{"formula": "methylated amorphous SiO2 (a model of SiOCH), with 2.8 Si-CH3 and 1.4 OH per nm²", "case": "reaction Ru(tmm)(CO)3 → Ru(tmm)(CO)2* + CO (Ru(tmm)(CO)3 = tricarbonyl(trimethylenemethane)ruthenium) at a full inhibitor layer of methanesulfonic acid (bound by MeSO3H + OH* → CH3SO3* + H2O; 0.7 per nm²), 1.45 nm² cell", "xc": "HSE06-D3(BJ)//r²SCAN+rVV10", "remark": "not checked against measurements; one patch of a glass that a learned potential made; the slab may have a lower form", "ETS relative to the separated reactants [eV]": 1.26, "ETS − EIS, with the adsorbed state as initial state (IS) [eV]": 1.83, "ΔE‡ shift of the TS level by the inhibitor (inhibited − uninhibited, best site on each) [eV]": 0.11, "ΔE_rxn (separated reactants → adsorbed products) [eV]": 1.01, "energy of the separated products relative to the separated reactants [eV]": 1.27}